Calculated properties

Task: estimate the Boltzmann equation in the hybrid HSE06 result for double perovskite La2NiTiO6 (temperature: 300) (remark: without scattering by spins).
Answer: HSE06-BTE ⟨κl⟩ at 300 K 4.08 W/m-K, smallest eigenvalue of κ_lat (HSE06, phonon BTE, T = 300 K) 3.56 W/m-K and ratio of largest to smallest principal lattice thermal conductivity at 300 K from the phonon Boltzmann equation at the HSE06 level 1.22

When LiTaO3 (R3c) is measured, the thermal conductivity is 4.4 W/(m K) (trigonal).
Q: What does Boltzmann equation in the hybrid HSE06 give for ferroelectric lithium metatantalate (temperature: 300)?
A: The HSE06-BTE ⟨κl⟩ at 300 K is 5.96 W/m-K, the smallest eigenvalue of κ_lat (HSE06, phonon BTE, T = 300 K) is 5.31 W/m-K, the ratio of largest to smallest principal lattice thermal conductivity at 300 K from the phonon Boltzmann equation at the HSE06 level is 1.37, the mean frequency-normalised phonon linewidth at 300 K from HSE06 Boltzmann transport is 3.09 % and the wave-like tunneling fraction of κL at 300 K from the Boltzmann transport equation with HSE06 is 7.26 %.